Computed values

calcium silver chloride CaAgCl₃ (P3̄1m) by PBEsol => formation energy from the elements -1.64 eV per atom
CaMg₂NSb (P4/mmm) by r2SCAN => formation energy from the elements -0.92 eV per atom